Calculated properties

Within transition-state theory on ωB97M-V//r2SCAN+rVV10, diethylzinc adsorbed on a full inhibitor layer of (dimethylamino)trimethylsilane (bound by SiMe3(NMe2) + H* → SiC3H9* + C2H7N; 2.5 per nm²), less one molecule per cell, on amorphous HfO₂ surface bearing 6.7 OH groups per nm² (1.19 nm² cell) (remark: not checked against measurements; one patch of a glass that a learned potential made; with estimated vibrations) is found to have an Arrhenius activation energy Ea,des for desorption of the intact molecule, T = 250 °C of 1.04 eV, a base-10 logarithm of the rate constant for desorption of the intact molecule in s⁻¹ at 150 °C of 5.7, a base-10 logarithm of the rate constant for desorption of the intact molecule in s⁻¹ at 250 °C of 8.1 and a base-10 logarithm of the rate constant for desorption of the intact molecule in s⁻¹ at 350 °C of 9.6.
Within transition-state theory on optB88-vdW//r2SCAN+rVV10, bis(ethylcyclopentadienyl)ruthenium adsorbed on a full inhibitor layer of aniline (bound by aniline → C6H6N* + H*; 1.4 per nm²), less one molecule per cell, on dehydrated amorphous SiO₂ with 1.4 free OH groups per nm² and strained, exposed Si atoms (1.45 nm² cell) (remark: not checked against measurements; crowded by its periodic images; one patch of a glass that a learned potential made; the slab has a lower form; with estimated vibrations) is found to have an Arrhenius activation energy Ea,des for desorption of the intact molecule, T = 250 °C of 1.28 eV, a base-10 logarithm of the rate constant for desorption of the intact molecule in s⁻¹ at 150 °C of 3.0, a base-10 logarithm of the rate constant for desorption of the intact molecule in s⁻¹ at 250 °C of 5.9 and a base-10 logarithm of the rate constant for desorption of the intact molecule in s⁻¹ at 350 °C of 7.9.
Within transition-state theory on optB88-vdW//r2SCAN+rVV10, tricarbonyl(trimethylenemethane)ruthenium adsorbed on a full inhibitor layer of acetone (bound by acetone → C3H5O* + ½ H2; 3.4 per nm²), less one molecule per cell, on bare TiN(100) (1.78 nm² cell) (remark: not checked against measurements; with estimated vibrations) is found to have an Arrhenius activation energy Ea,des for desorption of the intact molecule, T = 250 °C of 0.95 eV, a base-10 logarithm of the rate constant for desorption of the intact molecule in s⁻¹ at 150 °C of 8.3, a base-10 logarithm of the rate constant for desorption of the intact molecule in s⁻¹ at 250 °C of 10.5 and a base-10 logarithm of the rate constant for desorption of the intact molecule in s⁻¹ at 350 °C of 11.9.
Within transition-state theory on rev-vdW-DF2//r2SCAN+rVV10, tetrakis(ethylmethylamido)hafnium adsorbed on a full inhibitor layer of aniline (bound by aniline → C6H6N* + ½ H2; 2.7 per nm²), less one molecule per cell, on clean W(110) (1.48 nm² cell) (remark: not checked against measurements; with estimated vibrations) is found to have an Arrhenius activation energy Ea,des for desorption of the intact molecule, T = 250 °C of 0.94 eV, a base-10 logarithm of the rate constant for desorption of the intact molecule in s⁻¹ at 150 °C of 9.2, a base-10 logarithm of the rate constant for desorption of the intact molecule in s⁻¹ at 250 °C of 11.3 and a base-10 logarithm of the rate constant for desorption of the intact molecule in s⁻¹ at 350 °C of 12.8.
Dicobalt hexacarbonyl tert-butylacetylene adsorbed on a full inhibitor layer of (dimethylamino)trimethylsilane (bound by SiMe3(NMe2) → SiC5H14N* + ½ H2; 1.9 per nm²), less one molecule per cell, on clean Ru(0001) (1.57 nm² cell) was studied in transition-state theory on optB88-vdW//r2SCAN+rVV10 (remark: not checked against measurements; with estimated vibrations), where its Arrhenius activation energy Ea,des for desorption of the intact molecule, T = 250 °C equals 6.38 eV, its base-10 logarithm of the rate constant for desorption of the intact molecule in s⁻¹ at 150 °C equals -53.4, its base-10 logarithm of the rate constant for desorption of the intact molecule in s⁻¹ at 250 °C equals -38.8 and its base-10 logarithm of the rate constant for desorption of the intact molecule in s⁻¹ at 350 °C equals -29.0.
Within transition-state theory on r2SCAN+rVV10, Mo(CO)6 adsorbed on a full inhibitor layer of trimethoxy(phenyl)silane (bound by SiPh(OMe)3 + H* → SiC8H11O2* + CH4O; 1.8 per nm²), less one molecule per cell, on amorphous Al₂O₃ surface bearing 7.2 OH groups per nm² (1.11 nm² cell) (remark: not checked against measurements; one patch of a glass that a learned potential made; the slab has a lower form; with estimated vibrations) is found to have an Arrhenius activation energy Ea,des for desorption of the intact molecule, T = 250 °C of 0.75 eV, a log10 of the attempt frequency for molecular desorption in s⁻¹ at 250 °C of 17.4, a base-10 logarithm of the rate constant for desorption of the intact molecule in s⁻¹ at 150 °C of 8.4, a base-10 logarithm of the rate constant for desorption of the intact molecule in s⁻¹ at 250 °C of 10.1 and a base-10 logarithm of the rate constant for desorption of the intact molecule in s⁻¹ at 350 °C of 11.3.
Within transition-state theory on r2SCAN+rVV10, tricarbonyl(2,3-dimethylbutadiene)ruthenium adsorbed on amorphous Si3N4 with 4.3 F and 4.3 NH per nm² (1.16 nm² cell) (remark: not checked against measurements; one patch of a glass that a learned potential made; the slab has a lower form) is found to have an Arrhenius activation energy Ea,des for desorption of the intact molecule, T = 250 °C of 0.69 eV, a log10 of the attempt frequency for molecular desorption in s⁻¹ at 250 °C of 17.9, a base-10 logarithm of the rate constant for desorption of the intact molecule in s⁻¹ at 150 °C of 9.7, a base-10 logarithm of the rate constant for desorption of the intact molecule in s⁻¹ at 250 °C of 11.3, a base-10 logarithm of the rate constant for desorption of the intact molecule in s⁻¹ at 350 °C of 12.4 and a base-10 logarithm of the rate constant for desorption of the intact molecule in s⁻¹ at 450 °C of 13.1.
Bis(ethylcyclopentadienyl)ruthenium adsorbed on a full inhibitor layer of aniline (bound by aniline + OH* → C6H6N* + H2O; 4.3 per nm²), less one molecule per cell, on amorphous InGaZnO₄ surface bearing 6.9 OH groups per nm² (1.16 nm² cell) was studied in transition-state theory on r2SCAN+rVV10 (remark: not checked against measurements; crowded by its periodic images; one patch of a glass that a learned potential made; the slab has a lower form; with estimated vibrations), where its Arrhenius activation energy Ea,des for desorption of the intact molecule, T = 250 °C equals 0.75 eV, its log10 of the attempt frequency for molecular desorption in s⁻¹ at 250 °C equals 18.2, its base-10 logarithm of the rate constant for desorption of the intact molecule in s⁻¹ at 150 °C equals 9.2, its base-10 logarithm of the rate constant for desorption of the intact molecule in s⁻¹ at 250 °C equals 11.0 and its base-10 logarithm of the rate constant for desorption of the intact molecule in s⁻¹ at 350 °C equals 12.1.
H2 adsorbed on wurtzite CoO(0001) with 5.7 bridging OH per nm² (a model of cobalt's native oxide), carrying the product of Mo(CO)6 → Mo(CO)5* + CO (1.40 nm² cell) was studied in transition-state theory on optB88-vdW//r2SCAN+rVV10 (remark: not checked against measurements; this method nearly closes the oxide's gap), where its Arrhenius activation energy Ea,des for desorption of the intact molecule, T = 250 °C equals 0.03 eV, its base-10 logarithm of the rate constant for desorption of the intact molecule in s⁻¹ at 150 °C equals 12.8, its base-10 logarithm of the rate constant for desorption of the intact molecule in s⁻¹ at 250 °C equals 12.9, its base-10 logarithm of the rate constant for desorption of the intact molecule in s⁻¹ at 350 °C equals 12.9 and its base-10 logarithm of the rate constant for desorption of the intact molecule in s⁻¹ at 450 °C equals 12.9.
Within transition-state theory on optB88-vdW//r2SCAN+rVV10, MoCl5 adsorbed on a full inhibitor layer of bis(dimethylamino)dimethylsilane (bound by SiMe2(NMe2)2 → SiC4H12N* + C2H6N*; 1.3 per nm²), less one molecule per cell, on uncovered cubic TaN(100) in a distorted form (1.54 nm² cell) (remark: not checked against measurements; its electronic state is in doubt; the ideal slab's distortion is peculiar to this cell; with estimated vibrations) is found to have an Arrhenius activation energy Ea,des for desorption of the intact molecule, T = 400 °C of 7.57 eV, a base-10 logarithm of the rate constant for desorption of the intact molecule in s⁻¹ at 250 °C of -53.3, a base-10 logarithm of the rate constant for desorption of the intact molecule in s⁻¹ at 400 °C of -37.1 and a base-10 logarithm of the rate constant for desorption of the intact molecule in s⁻¹ at 550 °C of -26.8.
Within transition-state theory on optB88-vdW//r2SCAN+rVV10, (cyclopentadienyl)tris(dimethylamido)hafnium adsorbed on a full inhibitor layer of (dimethylamino)dimethyl(octyl)silane (bound by SiMe2(nOct)(NMe2) → SiC12H28N* + ½ H2; 1.3 per nm²), less one molecule per cell, on clean Cu(111) (1.48 nm² cell) (remark: not checked against measurements; with estimated vibrations) is found to have an Arrhenius activation energy Ea,des for desorption of the intact molecule, T = 250 °C of 1.49 eV, a base-10 logarithm of the rate constant for desorption of the intact molecule in s⁻¹ at 150 °C of 1.3, a base-10 logarithm of the rate constant for desorption of the intact molecule in s⁻¹ at 250 °C of 4.8 and a base-10 logarithm of the rate constant for desorption of the intact molecule in s⁻¹ at 350 °C of 7.1.
Within transition-state theory on r2SCAN+rVV10, H2O adsorbed on a full inhibitor layer of aniline (bound by aniline → C6H6N* + H*; 4.5 per nm²) on clean C54-TiSi₂(001) (1.57 nm² cell) (remark: this method missed its lab check on layers' densities and losses; the slab has a lower form) is found to have an Arrhenius activation energy Ea,des for desorption of the intact molecule, T = 250 °C of 0.83 eV, a log10 of the attempt frequency for molecular desorption in s⁻¹ at 250 °C of 16.3, a base-10 logarithm of the rate constant for desorption of the intact molecule in s⁻¹ at 150 °C of 6.5, a base-10 logarithm of the rate constant for desorption of the intact molecule in s⁻¹ at 250 °C of 8.4, a base-10 logarithm of the rate constant for desorption of the intact molecule in s⁻¹ at 350 °C of 9.6 and a base-10 logarithm of the rate constant for desorption of the intact molecule in s⁻¹ at 450 °C of 10.5.